amorphous InGaZnO4 of low density (4.75 g/cm³), O atom (neighbours Ga at 1.81 Å (which has 3 O), Zn at 1.94 Å (4 O), In at 2.13 Å (5 O); 3.21 Å from the defect) at an O vacancy holding two H (charge +1; as H2; the missing O was bonded to 2 In, 1 Ga and 1 Zn; nearest metals Zn at 2.2 Å, Ga at 2.3 Å, In at 2.6 Å, In at 2.6 Å and Ga at 3.2 Å) by LAK on r²SCAN geometries (remark: a learned potential made the glass; this form is never the stable one in HSE06) → s contribution to the local spin moment in the PAW sphere 0.003 electrons, α minus β p-electron population in the atom's PAW sphere 0.045 electrons